Calculated properties

At the r2SCAN level, CoNiZn2 in P4/mmm shows a magnetic moment of 0.37 μB per atom.